| compound | symmetry | method | result |
|---|---|---|---|
| FePdPtZn | I-4m2 | r2SCAN | ⟨V_Bader⟩(Fe) 10.4 Å3; ⟨V_Bader⟩(Pd) 15.9 Å3; ⟨V_Bader⟩(Pt) 19.0 Å3; ⟨V_Bader⟩(Zn) 10.7 Å3 |
| IrPdSb | P4/nmm | r2SCAN | DOS at the Fermi level (SOC included) 0.20 per eV per atom |
| C2H8NNaO6P2 | P-1 | r2SCAN+rVV10 shifted to the HSE06 gap | index of refraction at 589 nm along a principal axis tilted 27° from b 1.57; refractive index at 589 nm at 30° to the c axis 1.60; index of refraction at 28° to the a-axis for a wavelength of 589 nm 1.62 |
| Rh5SiV2 | Pbam | r2SCAN | heat of formation -0.59 eV atom⁻¹ |